First-principles data

Sr4Li4Al3Sn (P3m1, No. 156) was studied in PBEsol (remark: doubtful: the cell and its end members may not have kept one structure), where its energy of mixing from SrLiSn and SrLiAl in the P63/mmc structure equals -3.071 meV/atom.